First-principles data

TbCo4B (P6/mmm), (0001) facet, outermost layer TbCo2, subsurface 3 Co by r2SCAN meta-GGA -> E_vac − E_F 3.83 eV
TiW3 (Immm), (011) facet, outermost layer Ti, subsurface W by r2SCAN meta-GGA -> E_vac − E_F 3.35 eV
Ca3Pt7Al2 (R-3m), (10-11) facet, outermost layer half a layer of Ca, subsurface Pt by r2SCAN meta-GGA -> E_vac − E_F 3.33 eV
C15 ScAl2 (Fd-3m), (110) surface, ending in Al over ScAl by r2SCAN meta-GGA -> E_vac − E_F 4.40 eV
UPtAl (P-62m), (11-21) facet, outermost layer 2 Pt, subsurface 2 U by r2SCAN meta-GGA -> E_vac − E_F 3.37 eV
UCoGa (P-62m), (11-21) facet, outermost layer 2 Co, subsurface 2 U by r2SCAN meta-GGA -> E_vac − E_F 3.17 eV
Zr5Ga2C3 (R-3m), (10-11) surface, ending in Ga over Zr, Zr, C, C and Zr by r2SCAN meta-GGA -> E_vac − E_F 3.38 eV
HfCoSi (Pnma), (001) facet, outermost layer Hf, subsurface Si by r2SCAN meta-GGA -> E_vac − E_F 3.44 eV